Compound & Space group & Method & Result \\
\hline
orthorhombic PrPdGa & Pnma & r2SCAN meta-GGA & Pr 5d PDOS at EF (states/eV/Pr atom) 0.73; Pd 4d PDOS at EF (states/eV/Pd atom) 0.17; Ga 4s PDOS at EF (states/eV/Ga atom) 0.044; Ga 4p PDOS at EF (states/eV/Ga atom) 0.63 \\
LiBaCuAs2 & I-4m2 & r2SCAN meta-GGA & Ba 5d PDOS at EF (states/eV/Ba atom) 0.11; Cu 3d PDOS at EF (states/eV/Cu atom) 0.050; As 4s PDOS at EF (states/eV/As atom) 0.017; As 4p PDOS at EF (states/eV/As atom) 0.15 \\